Calculated properties

Formula & Symmetry & Case & Functional & Remark & Result & expt. \\
\hline
CdGeSb2Se5 & P3m1 & (0001)-plane biaxial strain: +1%, cell clamped out of plane & HSE06@PBE & doubtful: the step to a band edge, which was taken from another method's bands, may not hold here & computed energy band gap 0.56 eV & - \\
TaCoCu & Cmcm & +3% shear deformation between [001] and [010] & PET-OMat-S (machine-learned potential) & - & energy relative to the unstrained structure 2.606 meV atom⁻¹; σ_shear 2.115 GPa & - \\
rock-salt CdTe & Fm-3m & - & r2SCAN+rVV10 & - & N(E) within ~0.2 eV of EF 0.340 states/eV per atom; ⟨vF⟩ 5.110 10⁵ m/s & - \\
NiPS3 & C2/m & -0.75% biaxial strain in the (001) plane & rVV10 & - & computed energy band gap 0.62 eV & unstrained NiPS3 (monoclinic, C2/m): optical gap = 1.6 eV \\
Ti2AlSn & P63/mmc & - & GGA-PBE & - & N(E) within ~0.2 eV of EF 0.885 states/eV per atom & - \\
ScAlN2 & I-42d & - & GGA-PBEsol & - & atomic volume 12.2 Å³/atom & - \\
MnCo4Ni3 & P-4m2 & uniaxially strained by +1% along [001] & GGA-PBE & - & atomic volume 11.2 Å³/atom & - \\
LiAuSb & P4/nmm & -3% biaxial strain in the (100) plane, other dimensions held & r²SCAN & - & mean nearest-neighbour distance 2.733 angstrom; shortest Li–neighbor distance in the first coordination shell 2.729 angstrom; first-shell Li bond distance (max.) 3.254 angstrom & - \\